DFT results

a-InGaZnO4 obtained at a quenching rate of 270 K ps⁻¹, Zn atom (bonded to 4 O; 3.24 Å from the defect) at interstitial H (charge -1; as a hydroxyl; nearest metals Zn at 2.5 Å, Ga at 2.6 Å, Zn at 2.6 Å, Ga at 2.8 Å and In at 2.8 Å)
functional: LAK on r2SCAN geometries
remark: such values missed their lab check; a learned potential made the glass; it may ionize in a larger cell; metals trap two of the electrons, and in HSE06 such forms are almost never as stable as charge +1
⁶⁷Zn NQCC (C_Q): -28.6 MHz